Within PBEsol on HSE06 geometries, the Zn_In defect in c-indium(III) oxide (charge 0, spin 1/2, on the In site with 6 O at a mean 2.19 Å, about C2 symmetry, nucleus: In with 6 O at 2.12 to 2.24 Å, 2.24 Å from the atom with the most spin, mean of 2 alike) (remark: a lower, rearranged state exists) is found to have an indium-115 quadrupole coupling constant eQV_zz/h of 136 MHz and a ∫(ρ↑ − ρ↓) dV over the atom's Voronoi cell of -0.002 electrons.